Simulation summary

wurtzite ZnO (space group P63mc), Li on Zn's site next to a vacancy of Zn, charge -2, spin 1/2, about C1 symmetry, nucleus: Zn with 4 O at 1.93 to 1.98 Å, 1.97 Å from the atom with the most spin by HSE06 hybrid DFT (remark: the isotropic part lacks core polarization) → isotropic hyperfine coupling constant of ⁶⁷Zn -20.3 MHz, ⁶⁷Zn anisotropic hyperfine constant b (A∥ = a + 2b) 2.10 MHz